DFT results

formula & symmetry & case & measured & functional & remark & result \\
\hline
Sr2Pt3Al4Ge & P-4m2 & Sn substituting for Ge, 1 in 4 & - & r2SCAN & - & electronic DOS in a window of about ±0.4 eV centered on the Fermi energy 0.456 states/eV per atom \\
Sn$_5$Si$_2$Ge$_7$ & R3m, no. 160 & neutral H interstitial, 42-atom cell, from the pure elements & - & r2SCAN & - & energy of formation 1.86 eV \\
TiV$_5$W$_2$ & I4/mmm, no. 139 & - & - & r²SCAN+SOC & - & electronic DOS in a window of about ±0.4 eV centered on the Fermi energy 1.353 states/eV per atom \\
CaMgSbI & R-3m & - & - & rVV10 & - & atomic volume 33.5 Å³ per atom \\
Ba$_3$SrAg & Pm$\bar{3}$m, no. 221 & Pd substitutional on Ag, 25% Pd & - & WC & - & electronic DOS in a window of about ±0.4 eV centered on the Fermi energy 0.763 states/eV per atom \\
InGa6P3As4 & R3m & neutral As-on-P antisite (site 2 of 3), 42-atom cell & - & HSE06 & - & calculated largest gap near E$_F$ 1.420 eV; calculated highest occupied to lowest unoccupied eigenvalue gap 1.420 eV \\
(010) cotunnite-type MnF$_2$ surface & Pnma, no. 62 & 10.5 Å film & - & r²SCAN+rVV10 & not the ground state & E$_{vac}$ − E$_{VBM}$ 5.81 eV \\
rhombohedral LaGaO3 & R-3c & Ti substituting for Ga, 12.5% Ti & undoped LaGaO3 (orthorhombic perovskite, Pnma): band gap 4.4 eV & HSE06 & - & calculated largest gap near E$_F$ 3.130 eV; calculated highest occupied to lowest unoccupied eigenvalue gap 2.647 eV; net spin magnetic moment per cell 1 μ_B; largest local spin magnetic moment μ$_{spin}$ 0.725 μ_B \\
(001) Ni$_2$SeTe$_2$ surface & P$\bar{1}$, no. 2 & 19.9 Å film & - & HSE06 & - & calculated bandgap energy 0.00 eV \\
Cs2AgAuCl6 & I4/mmm & - & - & r2SCAN & - & orientationally averaged effective hole mass (harmonic average) 0.406 m0 \\
Zn$_2$Al$_7$ & P$\bar{3}$1m, no. 162 & Ni substitutional on Zn, 1 in 6 & - & PBEsol & doubtful & electronic DOS in a window of about ±0.4 eV centered on the Fermi energy 0.353 states/eV per atom \\
Sc$_5$Ga$_2$Si & Fmmm, no. 69 & neutral Sc-on-Ga antisite defect, 32-atom cell & - & MS0 & - & electronic DOS in a window of about ±0.4 eV centered on the Fermi energy 0.954 states/eV per atom \\
MgRh$_4$Al$_3$ & P4/mmm, no. 123 & neutral Rh-on-Al antisite defect (site 2 of 3), 32-atom cell, from the pure elements & - & optB88-vdW & doubtful: it includes the strain energy of another functional's geometry & energy of formation 3.27 eV \\
BeZnSn$_2$As$_4$ & I$\bar{4}$, no. 82 & - & - & HISS+SOC & - & calculated bandgap energy 1.35 eV \\
Ca2Zn3 & P4/mbm & - & - & SevenNet-0 (machine-learned potential) & doubtful: it relaxed to a cell whose proportions differ from the given one's by over 8% & bulk modulus B$_0$ 36 GPa \\
ordered Bi$_2$Te$_{1.5}$Se$_{0.5}$S & Cm, no. 8 & - & - & r²SCAN+D3(BJ) & - & atomic volume 30.9 Å³ per atom \\
ordered Hf$_{0.6}$Ti$_{0.4}$S$_2$ & - & Cl substitutional on S (site 3 of 5) in a sheet, 1 in 20 & - & HSE06 & doubtful: the k-mesh, or the interpolation on it, may be too coarse & calculated largest gap near E$_F$ 0.862 eV \\
Ca2PdAl3 & R-3m & neutral Al vacancy, 24-atom cell, from the pure elements & - & optB88-vdW & - & energy of formation 1.42 eV \\
(110) TlInF$_3$ surface & C2/m, no. 12 & 8.4 Å film & - & r2SCAN & - & E$_{vac}$ − E$_{VBM}$ 6.21 eV \\
V$_2$Pd$_3$ & Cmcm, no. 63 & - & - & r2SCAN & - & length of lattice vector a 13.58 angstrom; b lattice parameter 4.770 angstrom; lattice parameter c 4.364 angstrom; mass per unit volume 9.897 g cm⁻³; nearest-neighbor distance averaged over all atoms 2.662 angstrom; minimum interatomic distance 2.660 angstrom \\
AgInSn & F-43m & (110) surface, 4.7 Å film & - & HSE06 & doubtful: it includes the strain energy of another functional's geometry & surface energy per unit area 0.52 J/m2 \\
Na2LaYTe4 & P2/m & - & - & PBEsol & - & G$_{Hill}$ 17.56 GPa; Hill Young's modulus E$_H$ 44.20 GPa; Hill-averaged Poisson ratio 0.259; polycrystalline P-wave velocity 3.260 km/s; polycrystalline transverse sound velocity 1.861 km/s; Debye temperature from elastic constants 193.7 K \\
(100) FePdNi surface & I4mm, no. 107 & 6.5 Å film & - & HSE06 & - & electronic DOS in a window of about ±0.2 eV centered on the Fermi energy 0.305 states/eV per atom; spin polarisation near the Fermi level -25.20 % \\
(100) Au$_3$Sn$_4$ surface & C2/m, no. 12 & 7.5 Å film & - & WC & doubtful: it includes the strain energy of another functional's geometry & surface energy per unit area 0.97 J/m2 \\